Compound; Space group; Theory; Remark; Result
crystal of ZnO with nitrogen doping of 10^15.3 per cm³, thermally annealed at 900 °C following 1000 °C growth at anion share 0.8 under hydrogen at 10^0 bar; -; r2SCAN; hydrogen from H2 or its compound with the anion, whichever gives it the lower chemical potential; "Fermi level at 300 K 0.987 eV; acceptor level 0.627 eV; supersaturation 1.20 eV"
Sr₂MgH₆ (strontium magnesium hydride); P3̄; r2SCAN; -; net moment 0.00 μB per atom
Ca₃BN₃; P4/mmm; r2SCAN; -; net moment 0.00 μB per atom
Na₃ZnB₅O₁₀; P2₁/c; r2SCAN; -; net moment 0.00 μB per atom